Calculated properties

| formula | symmetry | system | theory | midgap formation energy [eV] |
|---|---|---|---|---|
| beta-cadmium diphosphide | P4<sub>3</sub>2<sub>1</sub>2, no. 96 | germanium incorporated on the phosphorus sublattice (GeP), site 8b at 0.19 0.71 0.43, in the growth that favours it most | r2SCAN with HSE06 band edges | 0.76 |